DFT results

[PET-OMat-S (machine-learned potential)] scandium iodide (ScI3), lutetium at the scandium position (Lu_{Sc}) in a sheet, substitution level 1/8: substitutional energy = -0.5 eV
[HISS] Ta3Ir5 (Cmmm, No. 65), nickel at the iridium position (Ni_{Ir}) (site 1 of 3), substitution level 1/20: DOS within ~0.4 eV of EF = 0.465 states/eV per atom
[PBEsol+DMFT] delafossite copper gallium oxide, molybdenum at the gallium position (Mo_{Ga}), x_Mo = 14.3%: max. long-lived d moment (PM state) = 2.767 μB, max. instantaneous d moment = 2.932 μB
[PBEsol+U] (0 1 0)-oriented SrCuCo2F8 surface (Cmmm, No. 65), t_film = 10.8 Å (remark: doubtful: it includes the strain energy of another functional's geometry): γ_surf = 0.4 J/m²
[sX-LDA] (0 0 1)-oriented Sr2NbN3 surface (C2/c, No. 15), t_film = 12.5 Å: calculated E_gap = 2.4 eV
[r²SCAN+rVV10] cobalt phosphorus trisulfide (CoPS3) (C2/m, No. 12), 2D form, 2-layer stack: cleavage energy = 0.1 J/m²
[r²SCAN+SOC] MgAu5Ag2 (C2/m, No. 12), neutral missing magnesium atom (v_{Mg}), 32-atom supercell: DOS within ~0.4 eV of EF = 0.291 states/eV per atom
[PBEsol] SrCrNiP2 (I-4m2, No. 119), neutral interstitial carbon (C_{i}), 25 atoms per supercell, pure elements as reference: formation energy E_f = 1.2 eV
[r2SCAN] Cs2Ag2CrTe4 (C2/m, No. 12): V/N = 33 A^3/atom
[r2SCAN] CrPd9Cu2 (P4/mmm, No. 123) (remark: not the ground state): DOS within ~0.4 eV of EF = 1.040 states/eV per atom, spin polarization around the Fermi energy = 24.95 %, maximum local spin moment = 3.353 μB
[HISS+SOC] RaZnPF (P4/nmm, No. 129): elastic stiffness coefficient c13 = 39.04 GPa, elastic stiffness coefficient c33 = 89.82 GPa, elastic stiffness coefficient c44 = 36.63 GPa, Voigt-Reuss-Hill Poisson ratio ν_VRH = 0.260
[M11-L] Cd2Ge2P3As (C2): calculated E_gap = 0.8 eV
[r2SCAN] NbV5 (P-3m1), (10-10) surface, 7.4 Å film: work function = 3.9 eV
[PET-OMat-S (machine-learned potential)] Ba2Au (I4/mmm), neutral Au vacancy, 27-atom cell, Ba-rich: formation energy E_f = 0.1 eV
[HSE06] LaAuCu2 (R3m, No. 160): DOS within ~0.2 eV of EF = 0.524 states/eV per atom, average Fermi velocity = 5.164 10⁵ m/s
[vdW-DF-cx] IrSn2 (Fm-3m, No. 225), palladium at the iridium position (Pd_{Ir}), substitution level 1/8: DOS within ~0.4 eV of EF = 0.415 states/eV per atom